Calculated properties

Task: estimate the r2SCAN molecular dynamics result for the recoil ejection of TiCl from the surface of (100)-oriented TiN with 5.6 × 10¹⁴ chlorine atoms/cm² added to its bare surface (kick along the outward normal to the group TiCl as a whole, which has 5 Ti-N bonds to the surface and whose Ti lies 2.25 Å below the highest atom, 0.71 nm² cell at 0 K, one trajectory after a recoil of 8.294 eV).
Answer: gain in potential energy (at 157.31 fs) 7.14 eV

Q: What does optB88-vdW on rev-vdW-DF2 geometries give for an ordered monolayer of the phosphonic acid C11H26NO3P (R-PO(OH)2 → RPO3H* + H*, R = 11-aminoundecyl, H* on a surface anion) on bare AlN(101̄0) surface (4.32 molecules per nm², 2 per cell) (remark: not checked against measurements; protons moved, so the layer isn't quite the equation's product; the molecules pull a cation off the surface, and may etch it)?
A: The reaction energy per molecule (from the uncoated surface and the gas, negative if favourable) is -7.13 eV.

Q: What does rev-vdW-DF2 give for an ordered monolayer of the amine C6H7N (R-NH2 → RNH2*, R = phenyl) on bare MgO(100) surface (4.55 molecules per nm², 2 per cell) (remark: not checked against measurements; not every molecule is bonded to the surface)?
A: The reaction energy per molecule (from the uncoated surface and the gas, negative if favourable) is -0.87 eV and the reaction energy per area (from the uncoated surface and the gas, negative if favourable) is -4.0 eV/nm².

Q: What does r2SCAN molecular dynamics give for the Hf PKA in hafnium dioxide (monoclinic baddeleyite structure, axes a < b < c, β = 99°, bonded to 7 O, 192-atom cell at 0 K, kicked about 3° off [010], 38° from pointing at a bonded neighbour, on a line that passes 1.3 Å from the O atom 1.6 Å ahead)?
A: The farthest excursion of the struck atom (after a recoil of 35.7 eV) is 3.48 Å, the farthest excursion of the struck atom (after a recoil of 39.1 eV) is 3.60 Å and the farthest excursion of the struck atom (after a recoil of 42.8 eV) is 3.71 Å.

Q: What does optB86b-vdW on r2SCAN geometries give for Y diffusion via vacancies in iridium(IV) oxide (P4₂/mnm, tetragonal) (on Ir's site, paired with a vacancy of Ir) (remark: not checked against measurements; a structure wasn't relaxed in its final electronic state; activation energies built on it missed their lab check)?
A: The migration barrier (along [001]) is 4.50 eV, the upper bound on the migration barrier (in all three dimensions) is 4.69 eV and the top of the highest hop in which the guest moves (above the lowest guest-vacancy pair) is 2.83 eV.

Q: What does PBEsol ΔSCF on r2SCAN+rVV10 geometries give for a Cu atom (in C5HCuF6O2; bonded to 2 O, and to O of the surface) of the adsorbed product of the step O-H* + Cu(hfac)2 → O-Cu(hfac)* + Hhfac on α-cristobalite SiO2(101) with 4.9 single silanols per nm² (coverage 0.61 per nm²) (remark: not checked against measurements; the product may have lower forms; less sure, as electrons probably drifted into a level that the hole pulls down; about the mean of a spin-split line; functionals disagree widely; less sure for a transition metal in a compound)?
A: The core-level Cu 2p3/2 binding-energy shift (relative to Cu bonded to 2 O and 2 C in gaseous Cu(hfac)(vtms)) is -0.32 eV.

Task: estimate the r2SCAN result for a Ga atom (with a share of the trapped electrons; neighbours O at 1.89, 1.90 and 1.91 Å; nearest metal Ga at 2.43 Å; 1.56 Å from the defect) at an O vacancy (charge 0; the missing O was bonded to 3 Ga; nearest metals Ga at 1.4 Å, Ga at 1.6 Å, Ga at 2.3 Å, Ga at 3.1 Å and Ga at 3.6 Å) in amorphous Ga2O3 (remark: such values missed their lab check; a learned potential made the glass).
Answer: quadrupole coupling C_Q of ⁷¹Ga 28.3 MHz and field-gradient asymmetry η 0.61

Q: What does RPBE at r2SCAN's lattice give for Cl on O's site next to Si on Zr's site in monoclinic ZrO2 (P21/c) (charge -1, at a 3-fold site of O, C1 symmetry)?
A: The mean distance from Si to 2 O neighbours (for the defect's Si) is 1.709 Å.